Simulation summary

rev-vdW-DF2 run on bare Ag(111), ordered monolayer of the phosphonic acid C7H9O3P (R-PO(OH)2 → RPO3H* + ½ H2, R = benzyl) (remark: not checked against measurements; a small difference, which magnifies errors) finished: ΔE_rxn per additional molecule for a coverage change from 3.47 to 3.97 nm⁻² (exothermic if negative) = -1.3 eV, ΔE_rxn per additional molecule for a coverage change from 3.97 to 4.63 nm⁻² (exothermic if negative) = -1.6 eV
optB88-vdW on rev-vdW-DF2 geometries run on bare RuO2(110), ordered monolayer of the alcohol C12H26O (R-OH → RO* + H*, R = dodecyl, H* on a surface anion) (remark: not checked against measurements; r2SCAN+rVV10's magnetism here may be an artefact; a small difference, which magnifies errors; at one density or more, without spin, though the layer may be magnetic) finished: ΔE_rxn per additional molecule for a coverage change from 2.55 to 3.40 nm⁻² (exothermic if negative) = -2.5 eV
BEEF-vdW on rev-vdW-DF2 geometries run on pristine Pt(111), ordered monolayer of the thiol C2H6S (R-SH → RS* + ½ H2, R = ethyl) (remark: not checked against measurements; a small difference, which magnifies errors) finished: ΔE_rxn per additional molecule for a coverage change from 3.75 to 4.28 nm⁻² (exothermic if negative) = -1.0 eV, ΔE_rxn per additional molecule for a coverage change from 4.28 to 5.00 nm⁻² (exothermic if negative) = -0.8 eV
BEEF-vdW on rev-vdW-DF2 geometries run on bare rutile SnO2(110), ordered monolayer of the phosphonic acid C12H24F3O3P (R-PO(OH)2 → RPO3H* + H*, R = 12,12,12-trifluorododecyl, H* on a surface anion) (remark: not checked against measurements; sensitive to the slab's thickness; a small difference, which magnifies errors; at one density or more, not every molecule is bonded to the surface; at one density or more, a proton has passed between the heads, so the equation gives their average form) finished: ΔE_rxn per additional molecule for a coverage change from 3.11 to 4.66 nm⁻² (exothermic if negative) = -1.0 eV
r2SCAN+rVV10 on rev-vdW-DF2 geometries run on bare NiAl(110), ordered monolayer of the phosphonic acid C11H23O3P (R-PO(OH)2 → RPO3H* + ½ H2, R = undec-10-enyl) (remark: not checked against measurements; a small difference, which magnifies errors) finished: ΔE_rxn per additional molecule for a coverage change from 3.46 to 4.33 nm⁻² (exothermic if negative) = -3.7 eV
BEEF-vdW on rev-vdW-DF2 geometries run on bare rutile GeO2(110), ordered monolayer of C6H6O (R-OH → RO* + H*, R = phenyl, H* on a surface anion) (remark: not checked against measurements; sensitive to the slab's thickness; a small difference, which magnifies errors) finished: ΔE_rxn per additional molecule for a coverage change from 2.80 to 3.74 nm⁻² (exothermic if negative) = -0.2 eV
BEEF-vdW on rev-vdW-DF2 geometries run on pristine Au(111), ordered monolayer of the alkyne C6H10 (R-C≡CH → RCC* + ½ H2, R = butyl) (remark: not checked against measurements; without the herringbone reconstruction; a small difference, which magnifies errors) finished: ΔE_rxn per additional molecule for a coverage change from 3.92 to 4.58 nm⁻² (exothermic if negative) = 0.5 eV, ΔE_rxn per additional molecule for a coverage change from 4.58 to 5.49 nm⁻² (exothermic if negative) = 0.7 eV